bare Cu(100) slab, surface Cu atom (bonded to 9 Cu, and to W of the adsorbate; 0.3 Å below the adsorbate-free surface's top heavy atom) beside the adsorbed product of the step WCl5 → WCl4* + Cl*, at a coverage of 0.99/nm² | RPBE ΔSCF on r2SCAN+rVV10 geometries (remark: its lab check passed, but had no case like this; may be in another magnetic state; the product may have lower forms) | core-level Cu 2p3/2 binding energy (from the Fermi level, calibrated to one measured line) 932.96 eV | core-level Cu 2p3/2 binding-energy shift (relative to the substrate's own line) 0.15 eV